First-principles data

r2SCAN+rVV10+SOC run on Al3CoRu2 in Fmmm, Pt substituting for Al (PtAl) (next to 2 Co and 6 Ru), 1 out of 12 (remark: doubtful) finished: substitution energy = 1.75 eV
GGA-PBEsol run on D024 TiPd3 in P63/mmc, In substituting for Pd (site 2 of 2), 1 in 36 finished: substitution energy = 0.83 eV
LDA run on AlCuSeTe in I2_12_12_1, S substituting for Se (SSe), 1 out of 8 finished: substitution energy = -0.49 eV
LDA run on InTi4C2P in P-6m2, Sc substituting for Ti (ScTi) (site 2 of 2), 1 out of 16 (remark: doubtful: it includes the strain energy of another functional's geometry) finished: substitution energy = 0.41 eV